Calculated properties

SiO2 on GaN(1-100), Ga atom (bonded to 1 O at 1.87 Å and 3 N at 1.92 to 2.07 Å; 2.7 Å from the defect's centre; 1.6 Å into the GaN from the interface) at an N vacancy with added 2 H (charge +1; 0.3 Å into the amorphous SiO2 from the interface) in a stack | HSE06 (remark: one small model of the interface; atoms move off their sites; a lower structure may be missing) | intrinsic-atomic-orbital (IAO) charge of Ga (ground state): 0.94 e